Mg4Hf4Cu3AgIn4 (space group P-43m, #215) / rMS-RPBEl (remark: doubtful) / density of states within about 0.4 eV of the Fermi level: 0.414 states/eV per atom
TiPdGe (space group Pnma, #62) / LDA / density of states within about 0.4 eV of the Fermi level: 0.493 states/eV per atom
InGa6N4As3 (space group R3m), +1% biaxial strain in the (0001) plane, other dimensions held / HSE06 / density of states within about 0.4 eV of the Fermi level: 0.070 states/eV per atom / energy relative to the unstrained cell: 2.476 meV/atom / mean in-plane stress, positive in tension: 2.362 GPa
MoSn3Se8 (space group P-3m1, #164) / r²SCAN+rVV10 / density of states within about 0.4 eV of the Fermi level: 0.272 states/eV per atom
VFeCoGa (space group P4_2/mmc, #131) / PBEsol / density of states within about 0.4 eV of the Fermi level: 0.781 states/eV per atom / spin polarisation near the Fermi level: 32.12 % / largest spin moment on one atom: 0.755 μB
PtTe2O6F2 (space group P-3, #147) / N12 / density of states within about 0.4 eV of the Fermi level: 0.422 states/eV per atom
InAl2B5N8 (space group P3m1, #156) / rVV10 / density of states within about 0.4 eV of the Fermi level: 0.198 states/eV per atom
Np3Se4 (space group I-43d, #220), +2.4% [001] uniaxial strain / MVS / density of states within about 0.4 eV of the Fermi level: 0.563 states/eV per atom / spin polarisation near the Fermi level: 56.06 % / largest spin moment on one atom: 4.124 μB
Zr3PdSi3 (space group C2/m), +4.5% biaxial strain in the (001) plane, other dimensions held / PBEsol / density of states within about 0.4 eV of the Fermi level: 0.495 states/eV per atom / energy relative to the unstrained cell: 71.68 meV/atom / mean in-plane stress, positive in tension: 13.53 GPa
SrCaAgMg (space group Pm, #6) / BEEF-vdW / density of states within about 0.4 eV of the Fermi level: 0.766 states/eV per atom
Ge3Si2C (space group P3m1, #156) / GFN1-xTB (tight binding) / density of states within about 0.4 eV of the Fermi level: 0.198 states/eV per atom
Ta3WSeTe7 (space group R3m, #160) / OFR2 / density of states within about 0.4 eV of the Fermi level: 0.559 states/eV per atom